Computed values

Q: What does r²SCAN+rVV10 give for the reaction Si-O + H2O → Si-OH + H-O of one molecule with one Si-O bond in P2O5-SiO2 glass with an atomic ratio Si:P of 8:1 (model composition Si32P4O74) (one bond selected for low E_TS, r = 1.63 Å, CN(attacked Si) = 4 O, CN(leaving O) = 2 Si, θ(Si–O–Si) = 126°) (remark: not checked against measurements; the glass is a bond-switching model)?
A: The E(pre-reaction complex) − E(empty glass) − E(free molecule) is -0.41 eV.

Task: estimate the PBEsol + Boltzmann transport with a constant relaxation time result for orthorhombic RuSb in No. 62 (at the r2SCAN equilibrium geometry, lattice constants ordered b < a < c) (remark: the same calculation in r2SCAN missed its lab check on Hall coefficients for a constant mean free path; a component's sign depends on the scattering that is assumed).
Answer: ordinary low-field Hall coefficient R_H for B ∥ a at 295 K (negative for electrons) 2.44 ×10⁻¹⁰ m³/C, ordinary R_H at 295 K (H ∥ b, low-field limit, negative if electron-like) -3.28 ×10⁻¹⁰ m³/C, ordinary Hall coefficient R_0 in the low-field limit (T = 295 K, H ∥ c, negative for electrons) 0.888 ×10⁻¹⁰ m³/C and direction-averaged ordinary low-field Hall coefficient R_H at 295 K (negative for electrons) 0.015 ×10⁻¹⁰ m³/C

Task: estimate the r²SCAN+rVV10 result for BaSnO3 (perovskite) ((001) film at +3% biaxial strain, space group Fmmm, pseudocubic axes a ≤ b) (remark: this method missed its lab check; its symmetry isn't settled; r2SCAN+rVV10 missed a lab check of how strain shifts anatase's soft mode).
Answer: soft-mode frequency along the a axis 119 1/cm, soft TO mode frequency for E ∥ b 119 1/cm, polar soft-mode frequency ω_SM along c 122 1/cm, soft-mode dielectric strength normalised to the sum over all polar phonons (E ∥ a) 0.39, ratio of the soft-mode dielectric strength to the ionic permittivity along b 0.39 and c-axis soft-mode contribution normalized to the c-axis ionic dielectric constant 0.44

Q: What does DFT-r2SCAN give for an In atom (bonded to 6 O; 2.46 Å from the defect) at interstitial H (charge +1; as a hydroxyl; nearest metals Ga at 2.3 Å, Zn at 2.5 Å, In at 2.5 Å, Ga at 2.6 Å and Zn at 2.9 Å) in amorphous oxide with a metal composition of In:Ga:Zn = 2:1:2 (remark: such values missed their lab check, which had only other elements; a learned potential made the glass)?
A: The C_Q (e²qQ/h) of ¹¹⁵In is -151 MHz and the asymmetry parameter of the nuclear quadrupole interaction is 0.64.

Task: estimate the ωB97M-V//ωB97X-D3(BJ) result for the gas-phase dissociative ionization e⁻ + Hf(NMe2) → Hf + NMe2⁺ + 2 e⁻ (remark: not checked against measurements; an atom's spin-orbit lowering may be too small; a ground state's spin is unsure; the ion is taken intact, though it has a lower isomer).
Answer: minimum energy thermochemically required for the reaction at 0 K 12.69 eV

Task: estimate the DFT-r2SCAN result for an unsupported (110) film with a thickness of 1.81 nm, made of tetragonal molybdenum disilicide in No. 139 (8-atomic-layer slab, ordered F adsorption on the top side at a coverage of 5.6 × 10¹⁴ atoms/cm², conduction along [1-10] at 300 K) (remark: not checked against measurements).
Answer: ballistic Landauer conductance per unit width at μ − E_F = -0.2 eV 7.81 G₀/nm, ballistic Landauer conductance per unit width at μ − E_F = -0.1 eV 6.24 G₀/nm, ballistic Landauer conductance per unit width at μ − E_F = +0.1 eV 5.89 G₀/nm and ballistic Landauer conductance per unit width at μ − E_F = +0.2 eV 6.58 G₀/nm

Q: What does BEEF-vdW + harmonic transition-state theory on rescaled rev-vdW-DF2 geometries and vibrations give for H migration at Ir(100) (toward the bulk) (H areal density 1.7 nm⁻², initial state: most stable surface site, final state: most stable subsurface site no deeper than 2.15 Å, no tunneling) (remark: the real surface reconstructs, unlike this one; not fully relaxed)?
A: The log₁₀ rate constant (s⁻¹) at 200 °C is -7.5, the log₁₀ rate constant (s⁻¹) at 300 °C is -4.0 and the log₁₀ rate constant (s⁻¹) at 400 °C is -1.5.

Task: estimate the RPBE//rev-vdW-DF2 result for TiCl* decomposition to Ti* and Cl* over the silicon-terminated (021) facet of C49 TiSi2 (indexed with a < c < b) (remark: this method puts whole depositions too far uphill).
Answer: energy change of the surface reaction, each species adsorbed on its own 0.89 eV

Task: estimate the rev-vdW-DF2 with spin-orbit coupling result for a 3-layer stack of InSe in AbbA BccB CbbC stacking (anion positions in capital letters, lowest atomic plane first) (remark: not checked against measurements).
Answer: VB maximum position w.r.t. the vacuum above the slab (at 0.15 of the Γ→K segment) -5.691 eV, fraction of the VBM probability density in layer 1 from the bottom 28 %, fraction of the VBM probability density in layer 2 from the bottom 46 %, fraction of the VBM probability density in layer 3 from the bottom 26 %, energy of the conduction band bottom at the zone centre with the top-side vacuum level set to zero -4.977 eV and projected weight of the lowest-energy conduction band state on layer 1 from the bottom 31 %

Q: What does DFT-r2SCAN give for an O atom (neighbours Ga at 1.89 Å (which has 4 O), Ga at 1.91 Å (4 O), Zn at 1.99 Å (3 O), Zn at 2.18 Å (4 O); 3.34 Å from the defect) at an O vacancy (charge +1; the missing O was bonded to 2 Ga and 1 Zn; nearest metals Zn at 1.9 Å, Ga at 2.1 Å, Ga at 2.3 Å, Ga at 3.2 Å and Zn at 3.2 Å) in a-Ga-Zn-O (cation ratio Ga:Zn = 1:1) (remark: not checked against measurements; a learned potential made the glass; it may ionize in a larger cell; this form is never the stable one in HSE06)?
A: The isotropic ¹⁷O hyperfine constant a_iso is -91.0 MHz, the smallest-magnitude principal component of the oxygen-17 hyperfine interaction is -85.0 MHz, the intermediate-magnitude ¹⁷O A-tensor principal component is -85.0 MHz and the ¹⁷O hyperfine principal value (largest in magnitude) is -103 MHz.

Task: estimate the optB88-vdW//r²SCAN+rVV10 result for the reaction PhPO3H2 → C6H6O3P* + H* (by O-H scission, opening one of the surface's Si-O bonds; PhPO3H2 = phenylphosphonic acid) on amorphous SiO2 with a methylated surface, used as a model of SiOCH, having 2.8 Si-CH3 and 1.4 OH per square nanometer (1.45 nm² periodic slab model) (remark: r2SCAN+rVV10 missed its lab check on barriers; a lower path may exist; one patch of a glass that a learned potential made; the slab may have a lower form).
Answer: energy barrier with respect to the adsorbed state 1.76 eV and E_TS − E(separated reactants) 0.14 eV

Task: estimate the DFT-HSE06 result for Sn replacing La (Sn_{La}) in hexagonal lanthanum oxide in No. 164.
Answer: d_min(Sn–O), q = +1 2.11 angstrom, displacement of Sn from the lattice site in charge state +1 0.24 angstrom, d_min(Sn–O), q = -1 2.18 angstrom and displacement of Sn from the lattice site in charge state -1 0.15 angstrom